Si DB with Si_2O backbonding near the Al2O3/Si(001) interface, 0.6 Å into the Si from interface 2, the lower (001) face of Si against Al2O3, total charge 0, reaction: Si• + H2O → Si-OH + H | RPBE (remark: one path at one site in one model; the released atom ends up bonded, not free; not checked against measurements) | energy of the initial state relative to the neutral dangling bond alone and H2O in the gas -0.32 eV
Mo(acac)3 adsorbed on Mo(110), acac: acetylacetonate | RPBE//rev-vdW-DF2 (remark: the same calculation in rev-vdW-DF2 missed its lab check on binding energies) | harmonic free energy of adsorption at 10 Pa (200 °C) -0.21 eV | harmonic free energy of adsorption at 10 Pa (300 °C) 0.20 eV | harmonic free energy of adsorption at 10 Pa (400 °C) 0.61 eV
amorphous Ga2O3, Ga atom (bonded to 4 O; 2.36 Å from the defect) at interstitial H (charge -1; as a hydroxyl; nearest metals Ga at 2.4 Å, Ga at 2.5 Å, Ga at 2.5 Å, Ga at 2.6 Å and Ga at 2.9 Å) | r2SCAN meta-GGA (remark: such values missed their lab check; a learned potential made the glass; metals trap two of the electrons, and in HSE06 such forms are almost never as stable as charge +1) | quadrupole coupling C_Q of ⁷¹Ga -12.0 MHz | field-gradient asymmetry η 0.52
diamond cubic Si, F–Au defect pair (F_i–Au_Si), charge -1, spin 1/2, about Cs symmetry, nucleus: Si with 4 Si at 2.34 to 2.36 Å, 7.75 Å from the atom with the most spin, mean of 2 alike | r2SCAN on HSE06 geometries (remark: sensitive to the k-mesh; the isotropic part lacks core polarization) | isotropic ²⁹Si hyperfine coupling a -14.9 MHz | axial ²⁹Si hyperfine coupling b (A∥ = a + 2b) -2.08 MHz
amorphous HfO2 with 6.7 OH per nm², reaction O-H* + HfCp2Me2 → O-Hf(C5H5)2Me* + CH4 (HfCp2Me2 = bis(cyclopentadienyl)dimethylhafnium) at a full inhibitor layer of aniline (bound by aniline + OH* → C6H6N* + H2O; 4.2 per nm²), less one molecule per cell,, 1.19 nm² cell | r2SCAN+rVV10 (remark: not checked against measurements; one patch of a glass that a learned potential made) | transition-state energy (relative to the separated reactants) 1.35 eV | activation barrier (from the adsorbed state) 2.15 eV | shift of the transition-state energy by the inhibitor (inhibited less uninhibited surface, each at its best site) 1.79 eV
gaseous PdCl2(PMe3), name: dichloro(trimethylphosphine)palladium | binary-encounter-Bethe (BEB) theory on Hartree-Fock orbitals with an ωB97M-V threshold (remark: not checked against measurements; Hartree-Fock's electronic state may differ from DFT's) | peak total electron-impact ionization cross section 22.6 Å² | electron energy at the peak of the ionization cross section 76 eV
zincblende Ge0.5Si0.5, Nb at the Si position, chemical potentials referenced to the elemental phases | r2SCAN with HSE06 band edges (remark: not checked against measurements) | formation energy with Fermi level in mid gap 2.77 eV | most stable charge with Fermi level in mid gap -1 e
amorphous indium gallium oxide with an atomic In:Ga ratio of 3:1, 18 Ga atoms, quenched structure 3, no defects | r2SCAN meta-GGA (remark: not checked against measurements; a learned potential made the glass) | standard deviation over atoms of the initial-state Ga 1s shift 0.20 eV | lowest initial-state Ga 1s binding-energy shift (relative to their mean) -0.39 eV | highest initial-state Ga 1s binding-energy shift (relative to their mean) 0.34 eV
bare RuAl(110) surface, C atom (bonded to O and Co, and to 2 Ru and Al of the surface; one of 2 alike) of intact adsorbed CoCp(CO)2, adsorbate coverage of 1.00 per nm² | r2SCAN on r2SCAN+rVV10 geometries | Bader charge of C (ground state) 0.32 e | Bader charge of C (with the core hole, counting its charge) -0.36 e | adsorbate's gain of Bader electrons with the core hole (which overstates the charge transfer) 1.06
β-Si3N4(0001) surface with 6.0 NH2 and 6.0 NH groups per nm², F atom (bonded to Ta; accepting an H bond from N; one of 5 alike) of intact adsorbed TaF5, adsorbate coverage of 0.67 per nm² | r2SCAN on r2SCAN+rVV10 geometries | Bader charge of F (ground state) -0.69 e | Bader charge of F (with the core hole, counting its charge) 0.03 e | adsorbate's gain of Bader electrons with the core hole (which overstates the charge transfer) 0.14 | range of the initial-state F 1s shifts over the like atoms (highest less lowest) 0.33 eV
electron attachment to an isolated AsH(OH) molecule with dissociation into neutral AsH and the OH⁻ anion | r2SCAN-D4//ωB97X-D3(BJ) (remark: not checked against measurements) | thermochemical threshold energy at 0 K 1.62 eV
bare Cu(111), reaction [C6H5S]* + HfCp(NMe2)3 → NMe2* + [C6H5S]Hf(C5H5)(NMe2)2 (HfCp(NMe2)3 = (cyclopentadienyl)tris(dimethylamido)hafnium) at a full inhibitor layer of benzenethiol (bound by PhSH → C6H5S* + ½ H2; 5.4 per nm²), less one molecule per cell,, 1.48 nm² cell, gas at 10 Pa | transition-state theory on r2SCAN+rVV10 (remark: not checked against measurements; a higher saddle may lie on the way; a surface atom is drawn up, over an unknown barrier; an inhibitor lifts off the surface, over an unknown barrier; from a constrained structure, not a true saddle; the separated products may be too high; with estimated vibrations) | log10 of the net rate per site in s⁻¹, ignoring competing reactions (150 °C) -30.8 | log10 of the net rate per site in s⁻¹, ignoring competing reactions (250 °C) -24.5 | log10 of the net rate per site in s⁻¹, ignoring competing reactions (350 °C) -20.1
a-Y2Si2O7, reaction Y-O + H2O → Y-OH + H-O of one molecule with one Y-O bond, at one 2.26 Å bond picked for a low product, with the attacked Y bonded to 8 O, and the leaving O to 1 Si and 2 Y at angles of 98° and 141° to the bond | PBE0-D3(BJ) on r2SCAN+rVV10 geometries (remark: the same calculation in r2SCAN+rVV10 missed its lab check on reaction energies; a learned potential made the glass; other bonds change too; the search is unsure in glasses with a metal; the attacked bond doesn't fully break) | reaction energy (from the free gas and the empty glass, negative if favourable) -1.72 eV
the gas-phase reaction GeCl3Br → GeCl3 + Br | PBE0-D3(BJ) | bond dissociation enthalpy at 298 K 304.3 kJ/mol | reaction entropy at 298 K and 1 bar 140 J/(mol K)
gas-phase dissociation Ga(SiMe3)Cl2 → Ga(SiMe3)Cl + Cl | PBE0-D3(BJ)//ωB97X-D3(BJ) (remark: not checked against measurements) | bond dissociation energy at 0 K 4.27 eV
CH3OH* → CH3* + OH* on Co/Si-terminated CoSi(100) | rev-vdW-DF2 (remark: not checked against measurements) | reaction energy (each species adsorbed separately) -1.03 eV